DFT results

r²SCAN+rVV10 predicts that orthorhombic TiAt2Br [#38] has a Bader partial charge averaged over Ti sites of 1.50 e, a Bader partial charge averaged over At sites of -0.45 e and a Bader partial charge averaged over Br sites of -0.60 e. r2SCAN predicts that trigonal Rb2SeF6 [#164] has a mean atomic volume of 16.5 Å³ per atom. r2SCAN gives tetragonal ScZr2AuN [#123] an enthalpy of formation of -1.17 eV atom⁻¹. r2SCAN predicts that orthorhombic CaSc2Se3 [#71] has an average Bader volume of Ca of 12.9 Å^3, an average Bader volume of Sc of 12.0 Å^3 and an average Bader volume of Se of 31.6 Å^3.